DFT results

| compound | space group | theory | result |
|---|---|---|---|
| KIrO4 | I41/a | r²SCAN | net magnetic moment 0.00 μB/atom |
| Sc3C2Cl | P6_3/mmc | r²SCAN | net magnetic moment 0.00 μB/atom |
| ScReN3 | Cmcm | r²SCAN | formation energy -0.77 eV/atom |
| VRe2 | I4/mmm | r²SCAN | bulk modulus 333 GPa |